First-principles data

r2SCAN-D4/SMD//B3LYP-D4 predicts that acid hydrolysis of the Sc–N bond in the ScN cluster model Sc(OH)F(H2O)-NHSc(OH)2(H2O) by aqueous H3O⁺ (1 M etchant, +3 explicit H2O, hydrolytic cleavage) (remark: this method missed its lab check; the metal has fewer neighbors than in many solids, so may react far more easily than its film; the metal may hold too few waters; ωB97M-V's barriers on metals are below measured ones; forms with a further bridge, which can be much lower, were left out) has a ΔG‡ at 25 °C (maximum rise in G from the reactants or any prior minimum) of 49.8 kJ/mol and a lg(k/s⁻¹) per bond from Eyring theory at 25 °C and c(etchant) = 1 mol/L of 4.1. ωB97M-V/C-PCM//B3LYP-D4 gives the aqueous cleavage of the Si-N bond of Si(NHSiH3)(NH2)2-NH2 (a cluster model of silicon nitride) by H2PO4⁻ (3 further explicit waters, etchant at 1 mol/L, associative path) (remark: this method missed its lab check; ωB97M-V's Si-N barriers are far below those from measured etch rates) a ΔG‡ at 25 °C (maximum rise in G from the reactants or any prior minimum) of 40.4 kJ/mol and a lg(k/s⁻¹) per bond from Eyring theory at 25 °C and c(etchant) = 1 mol/L of 5.7. PBE0-D3(BJ)/SMD//B3LYP-D4 predicts that Ge–Se bond cleavage in GeH2(OH)-SeGeH3 (a cluster model of GeSe) by H3PO4 in aqueous solution (extra explicit H2O: 3, etchant: 1 mol/L, pathway: direct, no adduct) (remark: this method missed its lab check; rough, as its top isn't a saddle) has a ΔG‡ at 25 °C (maximum rise in G from the reactants or any prior minimum) of 77.5 kJ/mol and a lg(k/s⁻¹) per bond from Eyring theory at 25 °C and c(etchant) = 1 mol/L of -0.8. PBE0-D3(BJ)/SMD//B3LYP-D4 predicts that the aqueous oxidation of the Si-Si bond of Si(OH)-Si at a corner of a ten-atom cage cut from silicon and capped with H, as on a (111) face (a cluster model of silicon) by H2O2 with NH3 (3 further explicit waters, etchant at 1 mol/L, its parts already together, an alternative to the lowest path found, multistep oxidation) (remark: this method missed its lab check) has a ΔG‡ at 25 °C (maximum rise in G from the reactants or any prior minimum) of 58.1 kJ/mol.